First-principles data

According to r²SCAN with HSE06 band edges, Mg on Al's site in MgAl2O4 spinel (Fd-3m) (remark: further charges may be stable) has a no. of unpaired electrons for defect charge 0 of 1 and a no. of unpaired electrons for defect charge -1 of 0.00.
At the r²SCAN with HSE06 band edges level, nitrogen substituting for oxygen in tilasite (CaMg(AsO₄)F) (8f site, fractional coordinates 0.11, 0.22, 0.62) shows a no. of unpaired electrons for defect charge +3 of 0.00, a no. of unpaired electrons for defect charge +2 of 1, a no. of unpaired electrons for defect charge +1 of 0.00, a no. of unpaired electrons for defect charge 0 of 1 and a no. of unpaired electrons for defect charge -1 of 0.00.
At the r²SCAN with HSE06 band edges level, chlorine substituting for oxygen in clinopyroxene MgGeO₃ (8f site, fractional coordinates 0.12, 0.26, 0.12) shows a no. of unpaired electrons for defect charge +1 of 0.00, a no. of unpaired electrons for defect charge 0 of 1 and a no. of unpaired electrons for defect charge -1 of 0.00.
At the r²SCAN with HSE06 band edges level, cerium substituting for titanium in anatase TiO₂ shows a no. of unpaired electrons for defect charge +3 of 1, a no. of unpaired electrons for defect charge +2 of 0.00, a no. of unpaired electrons for defect charge +1 of 1 and a no. of unpaired electrons for defect charge 0 of 0.00.
At the r²SCAN+rVV10 with HSE06 band edges level, Be vacancy in Cd3BeSe4 (P-43m) shows a no. of unpaired electrons for defect charge +2 of 0.00, a no. of unpaired electrons for defect charge -1 of 1 and a no. of unpaired electrons for defect charge -2 of 0.00.
According to r²SCAN with HSE06 band edges, fluorine substituting for oxygen in calcium aluminum tin oxide (Ca₂Al₂Sn₂O₉) (Pbcn) (Wyckoff site 4c, atomic coordinates 0, 0.47, 0.25) (remark: further charges may be stable) has a no. of unpaired electrons for defect charge +1 of 0.00 and a no. of unpaired electrons for defect charge 0 of 1.
According to r²SCAN with HSE06 band edges, Li on Cd's site in Mg4CdS5 (I-4m2) has a no. of unpaired electrons for defect charge +1 of 0.00, a no. of unpaired electrons for defect charge 0 of 1 and a no. of unpaired electrons for defect charge -1 of 0.00.
According to r²SCAN with HSE06 band edges, a vacant strontium site in strontium copper scandium sulfide (SrCuScS₃) (Cmcm) (remark: further charges may be stable) has a no. of unpaired electrons for defect charge -1 of 1 and a no. of unpaired electrons for defect charge -2 of 0.00.